HSE06 gives the (010) surface of NbCuTe2 in P21/m (3.8 Å film) a valence band maximum below the vacuum level of 4.75 eV.

r2SCAN gives a (10-11) slab of cadmium oxide in P63/mmc (8.2 Å film) a valence band maximum below the vacuum level of 6.09 eV.

AM05 gives a (010) slab of TiGeN2O in Cc (6.0 Å film) a valence band maximum below the vacuum level of 5.11 eV.

HISS+SOC gives a sheet of BiSbSeTe2 in R-3m (3 layers) a valence band maximum below the vacuum level of 5.22 eV.

r2SCAN+D4 gives a (110) slab of strontium carbonate in Ama2 (5.4 Å film) a valence band maximum below the vacuum level of 5.97 eV.

HSE06 predicts that a (010) slab of Mg2Zn3S4Se in Cm (5.9 Å film) has a valence band maximum below the vacuum level of 6.67 eV.

HISS gives a (11-20) film of MgHgI2 (about 8 Å thick (on the ordered crystal's own axes), with Cl for the outermost I) a valence band maximum below the vacuum level of 5.43 eV.

HSEsol predicts that a sheet of indium(III) chloride has a valence band maximum below the vacuum level of 9.12 eV.

LDA gives a (11-20) slab of Ga4AlP3As2 in R3m (3.9 Å film) a valence band maximum below the vacuum level of 5.72 eV.

r2SCAN predicts that a (010) slab of Sc2Ag2SnS6 in C2/m (16.7 Å film) has a valence band maximum below the vacuum level of 5.28 eV.

PBEsol predicts that a (11-20) slab of BaReF6 in R-3m (11.2 Å film) has a valence band maximum below the vacuum level of 5.37 eV.

PBEsol gives a (10-10) slab of NaTl2CrCl6 in P-3m1 (11.9 Å film) a valence band maximum below the vacuum level of 5.74 eV.

LDA predicts that a (010) slab of Rb2Cu2ZrS4 in C2/m (7.6 Å film) has a valence band maximum below the vacuum level of 4.39 eV.

rev-vdW-DF2 gives a sheet of PbFAt in P4/nmm (1 layer) a valence band maximum below the vacuum level of 6.05 eV.

HISS predicts that a (010) slab of ordered Cs0.5K0.5C in Pnma (5.9 Å film) has a valence band maximum below the vacuum level of 4.09 eV.

r2SCAN gives a (100) slab of ordered Mg0.4Zn0.6Te in I-4m2 (4.4 Å film) a valence band maximum below the vacuum level of 5.82 eV.

HSE06 gives a (010) slab of LaTaN2O in P21/m (7.8 Å film) a valence band maximum below the vacuum level of 4.82 eV.

AM05 predicts that a (010) slab of Cd4HgS4Se in Cm (6.2 Å film) has a valence band maximum below the vacuum level of 5.66 eV.

LDA+U gives a sheet of UB2O6 a valence band maximum below the vacuum level of 8.48 eV.

PBEsol gives a (100) slab of CdHg2Te3 in I-4m2 (9.2 Å film) a valence band maximum below the vacuum level of 5.01 eV.

WC gives a (010) slab of double perovskite La2NiTiO6 (11.1 Å film) a valence band maximum below the vacuum level of 4.85 eV.

HSE06 gives a (100) slab of NaLi2AgI4 in I-42m (9.9 Å film) a valence band maximum below the vacuum level of 6.70 eV.

HSEsol gives a (100) slab of ordered In2S1.5Se1.5 in C2 (19.6 Å film) a valence band maximum below the vacuum level of 6.41 eV.

PBEsol predicts that a (010) slab of Al2Si2O7 in C2/m (8.1 Å film) has a valence band maximum below the vacuum level of 7.67 eV.